DFT results

CoCO5 [P1, triclinic] by HSE06 -> computed lowest direct bandgap 3.16 eV
LaIrSbO6 [P312] by r2SCAN -> Ir-projected spin moment magnitude from a calculation with spin-orbit coupling 0.26 μ_B, total spin magnetization with SOC 0.55 μB per formula unit
Ni5Pt [Cmmm] by r2SCAN + spin-orbit coupling -> MCA constant 2.37 MJ/m³, magnetocrystalline energy 0.20 meV per magnetic atom, anisotropy field 7.9 T, hardness parameter κ 2.30, theoretical maximum energy product 112 kJ/m³
La3NS3 [Pnma, orthorhombic], electrons as charge carriers by r2SCAN + spin-orbit coupling -> S (300 K, doping 1e+21 cm⁻³) -13 μV K⁻¹
P4/nmm BiOI(001) on F-43m SiGe(110) by r2SCAN+rVV10 with HSE06 band edges (remark: this method missed its lab check) -> conduction band discontinuity ΔEc (positive if higher in BiOI) -1.04 eV
InAuTi2 [P4/mmm, tetragonal], 197Au Mössbauer effect by r2SCAN -> quadrupole splitting ΔEQ of Au -2.92 mm/s, main component Vzz of the EFG tensor at Au -27.6 ×10²¹ V/m², EFG asymmetry (Au) 0.00
Ruddlesden-Popper TiSr2O4, Ti self-interstitial by DD-RSH-CAM -> (+4/+3) CTL below the CBM 0.48 eV
Bi3LuO6 [R-3, rhombohedral], F replacing O, 18f site at (0.02, 0.17, 0.87), most favorable growth conditions for the defect by r2SCAN with HSE06 band edges -> formation energy ΔEf with the Fermi level at the center of the bandgap -0.24 eV